Computed values

## OH-covered a-Ta$_2$O$_5$ with 4.7 OH nm⁻², reaction O-H* + AlMe2Cl → O-AlMeCl* + CH4 (first ligand exchange), periodic surface cell, 1.27 nm²
transition-state theory on RPBE//r²SCAN+rVV10 results
remark: r2SCAN+rVV10 missed its lab check on barriers; one patch of a glass that a learned potential made; other bonds change too
common logarithm of the rate constant in s⁻¹ for the adsorbed reactant to cross the barrier at 100 °C: 4.4
common logarithm of the rate constant in s⁻¹ for the adsorbed reactant to cross the barrier at 200 °C: 6.1
common logarithm of the rate constant in s⁻¹ for the adsorbed reactant to cross the barrier at 300 °C: 7.2
common logarithm of the rate constant in s⁻¹ for the adsorbed reactant to cross the barrier at 400 °C: 8.0

## gas-phase dissociative electron attachment e⁻ + AlMe(NEtMe) → Al(NEtMe) + CH3⁻
CCSD(T)//ωB97X-D3(BJ) results
remark: not checked against measurements
thermodynamic energy threshold E$_{thr}$ at 0 K: 1.58 eV

## adsorbed HN(CH$_3$)$_2$ on N/Ti-terminated TiN(100)
rev-vdW-DF2 results
minimum adsorbate–surface N–Ti distance: 2.35 Å
d_C–N of the adsorbed species: 1.47 Å

## Al$_2$O$_3$ glass, reaction Al-O + NH3 → Al-NH2 + H-O of one molecule with one Al-O bond, at the product geometry, for one 1.82 Å bond chosen as representative, which had 5 O around the attacked Al and 3 Al around the leaving O, at 118° and 132° to the bond
r²SCAN+rVV10 results
remark: a learned potential made the glass; other bonds change too; the attacked bond doesn't fully break
d(Al–O) between the attacked and leaving atoms: 1.86 Å
distance of the molecule's nitrogen atom from the attacked aluminum atom: 1.91 Å
N–H distance (N from the molecule, H the transferred atom): 2.55 Å
d(O_leaving–H_transferred): 0.98 Å

## substitutional N on the O site in amorphous Ga-Zn-O (Ga:Zn = 2:1), O site, originally CN = 4 with r(O–Ga) = 1.85, 1.92 Å and r(O–Zn) = 2.20, 2.24 Å, E$_C$ − E$_F$ = 0, w.r.t. ½N$_2$ and ½O$_2$
HISS results
remark: a learned potential made the glass; not checked against measurements, and a related check on crystals missed; one site in one model; may include the glass's own relaxation
E^f (q = +1): 7.04 eV
E^f (q = -1): 3.27 eV

## am-InGaZnO$_4$ with a surface OH concentration of 6.9 per nm², intact adsorbed GaMe3, 0.86 nm⁻² coverage
r²SCAN on r²SCAN+rVV10 geometries results
remark: one small patch, and a learned potential made the glass; the surface is metastable, as it has a lower form; at best metastable, as a reacted form is lower
vacuum level (VL) shift due to the adsorbate, referenced to the adsorbate-free surface: 0.35 eV

## gaseous AlH2(OEt), name: ethoxodihydridoaluminium
ωB97M-V//ωB97X-D3(BJ) results
contribution of oxygen 2p atomic orbitals to the molecular orbital that loses an electron on vertical ionization: 52 %
contribution of hydrogen 1s atomic orbitals to the molecular orbital that loses an electron on vertical ionization: 33 %
contribution of carbon 2p atomic orbitals to the molecular orbital that loses an electron on vertical ionization: 8 %
root-mean-square orbital radius r$_{rms}$ of the electron removed by vertical ionization: 1.8 Å

## adsorbed CH$_3$F on Al/Ir-terminated IrAl(110)
rev-vdW-DF2 results
remark: this method missed its lab check
adsorption energy ΔE$_{ads}$ (exothermic negative): -0.30 eV
formation energy w.r.t. CH$_4$(g) + HF(g) + H$_2$(g): 0.81 eV

## Mo(110) with a (2×1) overlayer of 0.5 ML O in threefold hollow sites, reaction BuSH → SBu* + H* (by S-H scission, on the surface's metal atoms; BuSH = butanethiol), 10 Pa gas pressure, 1.12 nm² cell
transition-state theory on rev-vdW-DF2//r²SCAN+rVV10 results
remark: this method missed its lab check on sticking probabilities; with estimated vibrations
activation energy of the reaction from the adsorbed state, from the local Arrhenius slope at 250 °C: 0.26 eV
log10 of the surface reaction rate constant relative to the adsorbed state, k in s⁻¹, T = 250 °C: 10.2
log10 of the reverse rate constant in s⁻¹ at 250 °C: 0.8
log10 of the reaction probability per impingement at T = 250 °C: 0.0

## wet-etch step in which aqueous F⁻ breaks the Si-O bond of the SiO$_2$ cluster model SiF$_3$-OSi(OH)F$_2$, explicit solvation by 3 further H2O, 1 mol dm⁻³ etchant, by an associative mechanism
PBE0-D3(BJ)/SMD//B3LYP-D4 results
remark: this method missed its lab check
Gibbs free energy of the reactant complex relative to the separated reactants at 25 °C: 8.2 kJ/mol
relative free energy ΔG of the adduct IM1 at 25 °C (separated reactants taken as zero): -40.0 kJ/mol
G(TS2) − G(separated reactants) for the Si–F bond-forming and H-transfer step at 25 °C: 8.3 kJ/mol
free energy of intermediate 2 (an adduct) with respect to the isolated reactants at 25 °C: 2.6 kJ/mol
Gibbs free energy of the third intermediate (adduct) relative to the separated reactants at 25 °C: -15.4 kJ/mol
G$_{rel}$ of the product complex (25 °C, reference: infinitely separated reactants): -43.0 kJ/mol

## the reaction CH3NH2* → CH3NH* + H* on Si-terminated TaSi2(10-12)
RPBE//rev-vdW-DF2 results
remark: not checked against measurements
energy of reaction with all species adsorbed separately: -0.53 eV

## wurtzite GaN [P63mc], Er on Ga's site, neutral, averaged over directions
r²SCAN + T-matrix and Boltzmann transport results
remark: this method missed its lab check
lattice thermal conductivity at 300 K for a defect concentration of 1 × 10¹⁷ cm⁻³: 239 W m-1 K-1
lattice component of the thermal conductivity at 300 K with 1 × 10¹⁸ defects per cm³: 230 W m-1 K-1
κ$_L$ at 300 K with 1 × 10¹⁹ defects/cm³: 188 W m-1 K-1
lattice heat conductivity for 1 × 10²⁰ defects per cubic centimetre at 300 K: 98.8 W m-1 K-1
κ$_{lat}$(300 K) at a defect concentration of 1×10²¹ cm⁻³: 31.5 W m-1 K-1